First-principles data

## cyclo[CH(O)CH$_{2}$CH$_{2}$CHCHCH$_{2}$CH$_{2}$CH]* + O* → cyclo[C(O)CH$_{2}$CH$_{2}$CHCHCH$_{2}$CH$_{2}$CH]* + OH* on Pt(111)
harmonic transition-state theory on rev-vdW-DF2 results
remark: this method missed its lab check on barriers
log10 of the forward reaction rate per site in s⁻¹ at unit coverages and 200 °C: -1.9
log10 of the forward reaction rate per site in s⁻¹ at unit coverages and 300 °C: 0.8
log10 of the forward reaction rate per site in s⁻¹ at unit coverages and 400 °C: 2.7
log10(k$_{rev}$/s⁻¹) at 300 °C, per site at unit coverages: -7.0

## elementary step SiH$_{4}$(ads) + I(ads) → SiH$_{3}$(ads) + HI(ads) on Si-terminated Mo$_{3}$Si(110) at a precoverage of 5.9 I nm⁻², lateral cell area: 1.35 nm²
harmonic transition-state theory on optB88-vdW//rev-vdW-DF2 results
remark: the same calculation in rev-vdW-DF2 missed its lab check on clean surfaces' barriers
log10 of the forward reaction rate per site in s⁻¹ at unit coverages and 200 °C: -1.7
log10 of the forward reaction rate per site in s⁻¹ at unit coverages and 300 °C: 0.3
log10 of the forward reaction rate per site in s⁻¹ at unit coverages and 400 °C: 1.8

## reaction CNH$_{2}$* → NH$_{2}$* + C* on Al/Cu-terminated θ-CuAl$_{2}$(101)
harmonic transition-state theory on r2SCAN+rVV10//rev-vdW-DF2 results
remark: the same calculation in rev-vdW-DF2 missed its lab check on barriers
log10 of the forward rate constant in s⁻¹ at 200 °C: 6.0
log10 of the forward rate constant in s⁻¹ at 300 °C: 7.4
log10 of the forward rate constant in s⁻¹ at 400 °C: 8.4

## dissociation of adsorbed Ru(acac)2(CO)$_{2}$ into Ru(CH$_{3}$C(O)CHC(CH$_{2}$)O)(acac)(CO)$_{2}$* and H* over Ru(10-15) at a precoverage of 5.9 NH per nm², 1.69 nm² cell, acac: acetylacetonate
harmonic transition-state theory on r2SCAN+rVV10//rev-vdW-DF2 results
remark: the same calculation in rev-vdW-DF2 missed its lab check on clean surfaces' barriers; the search may have missed a lower arrangement of the layer; may be too fast, as any rise to the separated fragments isn't counted
log10 of the forward rate constant in s⁻¹ at 200 °C: 5.9
log10 of the forward rate constant in s⁻¹ at 300 °C: 7.1
log10 of the forward rate constant in s⁻¹ at 400 °C: 7.9
log10 of the reactive sticking coefficient at 300 °C, neglecting site blocking by the layer: 0.0

## reaction Mo((CH3)3CN)2Cl2* → Mo((CH3)3CN)Cl2* + (CH3)3CN* on Mo(110) precovered with 2.3 (CH3)3CN per nm², lateral cell area: 1.75 nm²
harmonic transition-state theory on optB88-vdW//rev-vdW-DF2 results
remark: the same calculation in rev-vdW-DF2 missed its lab check on clean surfaces' barriers; it may split as it lands; the barrier may be too high, as the path starts above the reactants' lowest state; may be too fast, as any rise to the separated fragments isn't counted
log10 of the forward rate constant in s⁻¹ at 200 °C: -5.2
log10 of the forward rate constant in s⁻¹ at 300 °C: -2.1
log10 of the forward rate constant in s⁻¹ at 400 °C: 0.0

## reaction SiH3Cl* → SiH2Cl* + H* on Si-terminated MnP-type RhSi(011) (axes b < a < c) precovered with 4.4 CH2CHCH2 per nm², lateral cell area: 1.58 nm²
harmonic transition-state theory on optB88-vdW//rev-vdW-DF2 results
remark: the same calculation in rev-vdW-DF2 missed its lab check on clean surfaces' barriers; an adsorbed state may be short-lived; the layer rearranges into a higher form than its reference, and a lower one may exist; DFT didn't follow the whole path
log10 of the forward rate constant in s⁻¹ at 200 °C: 2.5
log10 of the forward rate constant in s⁻¹ at 300 °C: 4.0
log10 of the forward rate constant in s⁻¹ at 400 °C: 5.1

## CH$_{3}$CH$_{2}$I(ads) → CH$_{2}$CH$_{2}$I(ads) + H(ads) on Ir(111) at a F precoverage of 11.6 nm⁻², lateral cell area: 1.03 nm²
harmonic transition-state theory on optB88-vdW//rev-vdW-DF2 results
remark: the same calculation in rev-vdW-DF2 missed its lab check on clean surfaces' barriers
log10 of the forward rate constant in s⁻¹ at 200 °C: 1.4
log10 of the forward rate constant in s⁻¹ at 300 °C: 3.2
log10 of the forward rate constant in s⁻¹ at 400 °C: 4.4
log10(k$_{rev}$/s⁻¹) at 300 °C, per site at unit coverages: 4.4

## the reaction RhCp(CO)2* → RhCp(CO)* + CO* on Rh(211) precovered with 7.3 CO per nm², 1.78 nm² cell
harmonic transition-state theory on rev-vdW-DF2 results
remark: this method missed its lab check on clean surfaces' barriers; may be too fast, as any rise to the separated fragments isn't counted
log10 of the forward rate constant in s⁻¹ at 200 °C: 11.7
log10 of the forward rate constant in s⁻¹ at 300 °C: 11.9
log10 of the forward rate constant in s⁻¹ at 400 °C: 12.1
log10 of the reactive sticking coefficient at 300 °C, neglecting site blocking by the layer: 0.0

## Al(N(CH$_{3}$)$_{2}$)(Cp)* → Al(Cp)* + N(CH$_{3}$)$_{2}$* at the Al-terminated NiAl(100) surface
harmonic transition-state theory on optB88-vdW//rev-vdW-DF2 results
remark: the same calculation in rev-vdW-DF2 missed its lab check on barriers; an adsorbate's ring lies on the surface, and has nearly left its metal
log10 of the forward rate constant in s⁻¹ at 200 °C: 1.6
log10 of the forward rate constant in s⁻¹ at 300 °C: 3.6
log10 of the forward rate constant in s⁻¹ at 400 °C: 5.0
log10(k$_{rev}$/s⁻¹) at 300 °C, per site at unit coverages: 4.5

## decomposition CH$_{3}$N(CH$_{3}$)CHC(CH$_{3}$)O* → N(CH$_{3}$)$_{2}$* + CH$_{3}$C(CH)O* on CuAl(001) in its η2 phase (Al/Cu-terminated, axes b < c < a)
harmonic transition-state theory on rev-vdW-DF2 results
remark: this method missed its lab check on barriers
log10 of the forward rate constant in s⁻¹ at 200 °C: 7.1
log10 of the forward rate constant in s⁻¹ at 300 °C: 8.2
log10 of the forward rate constant in s⁻¹ at 400 °C: 9.0
log10(k$_{rev}$/s⁻¹) at 300 °C, per site at unit coverages: 0.5

## the reaction CHCN* → CH* + CN* on Al/Ru-terminated RuAl(110)
harmonic transition-state theory on RPBE//rev-vdW-DF2 results
log10 of the forward rate constant in s⁻¹ at 200 °C: 8.1
log10 of the forward rate constant in s⁻¹ at 300 °C: 9.0
log10 of the forward rate constant in s⁻¹ at 400 °C: 9.7
log10(k$_{rev}$/s⁻¹) at 300 °C, per site at unit coverages: 1.0

## reaction Co(tmeda)Cl2* → Co(CH3N(CH3)CH2CHN(CH3)CH3)Cl2* + H* on Si-terminated CoSi2(111) precovered with 8.1 Cl per nm², 1.49 nm² cell, tmeda: tetramethylethylenediamine
harmonic transition-state theory on r2SCAN+rVV10//rev-vdW-DF2 results
remark: the same calculation in rev-vdW-DF2 missed its lab check on clean surfaces' barriers; the surface itself rearranges; the barrier may be far too high, as the path may not begin at the reactant's lowest pose; may be too fast, as any rise to the separated fragments isn't counted
log10 of the forward rate constant in s⁻¹ at 200 °C: -11.8
log10 of the forward rate constant in s⁻¹ at 300 °C: -7.5
log10 of the forward rate constant in s⁻¹ at 400 °C: -4.5